Computed values

When LiCrSe2 (R-3m) is calculated with DFT-LDA (remark: doubtful), the electron effective mass m* is 0.81 m₀.

When Rb2Ge3Te5 (C2/m) is calculated with HSE (remark: doubtful: the gap is so narrow that the bands may be inverted), the electron effective mass m* is 0.23 m₀.

We ran r²SCAN on Cd5SnS5Te (P3m1) (remark: doubtful: the gap is so narrow that the bands may be inverted) and found that its electron effective mass m* is 0.12 m₀.

We ran DFT-LDA on Cu2MgGeS2Se2 (C2) and found that its electron effective mass m* is 0.08 m₀.

We ran r²SCAN on Mg2MoO5 (Cmcm) (pressurized to 5 GPa) and found that its electron effective mass m* is 1.34 m₀.

When Pb3Hf2S7 (I4/mmm) is calculated with r²SCAN (remark: doubtful: the result may have an error that comes from the set-up or the analysis), the electron effective mass m* is 0.30 m₀.

When C16H4Cl4P4 (P-1) is calculated with HSE06+D3(BJ) (remark: doubtful), the electron effective mass m* is 1.40 m₀.

We ran GLLB-SC on Al4ZrGeS10 (Amm2) (-0.5% isotropic strain within the (100) plane) (remark: doubtful) and found that its electron effective mass m* is 1.07 m₀.

We ran GGA-PBEsol on Mg4CdSnS6 (P2/m) (using the Mg4CdZnS6 cell parameters) and found that its electron effective mass m* is 0.31 m₀.

We ran DFT-LDA on NaHCl2 (Pnnm) (uniaxial [010] strain of +3%) and found that its electron effective mass m* is 0.41 m₀.

When PbHgZn2Te2Se2 (P1) is calculated with r²SCAN, the electron effective mass m* is 0.28 m₀.

When HgIn2Se4 (I-4) is calculated with GGA-PBEsol, the electron effective mass m* is 0.07 m₀.

When C22H18N4O6S2 (P2_1/c) is calculated with r2SCAN+D3(BJ)-ATM (remark: doubtful), the electron effective mass m* is 4.66 m₀.

We ran GLLB-SC on Mg3S2Se (P-4m2) and found that its electron effective mass m* is 0.28 m₀.

When Rb2LiScH6 (Fm-3m) is calculated with r²SCAN, the electron effective mass m* is 0.96 m₀.

We ran r²SCAN on Al4As3Sb (R3m) (uniaxial [0001] strain of -2%) and found that its electron effective mass m* is 0.33 m₀.

We ran TASK on PbCdZn2Se4 (P3m1) and found that its electron effective mass m* is 0.86 m₀.

We ran SOGGA on rhombohedral Al4C3 ([0001], [11-20] shear strain component = +2.25%) (remark: doubtful) and found that its electron effective mass m* is 0.34 m₀.

When Ag2MgSiO4 (I-4) (pressurized to 4 GPa) is calculated with SCAN, the electron effective mass m* is 0.39 m₀.

When KAg2AsCl6 (R3) (on the lattice of KAg2SbCl6) is calculated with GGA-PBEsol, the electron effective mass m* is 1.10 m₀.

When In3Al4P4As3 (R3m) (pressurized to 1.5 GPa) is calculated with r²SCAN, the electron effective mass m* is 0.35 m₀.

When Au2ZnSiSeTe3 (P1) is calculated with vdW-DF-cx, the electron effective mass m* is 0.29 m₀.

When HfZrPdS6 (P1) (-1% isotropic strain within the (010) plane) is calculated with WC (remark: doubtful), the electron effective mass m* is 0.54 m₀.

When Bi2WO6 (Aea2) (-1.5% biaxial strain in the (001) plane) is calculated with GGA-PBEsol (remark: doubtful), the electron effective mass m* is 1.57 m₀.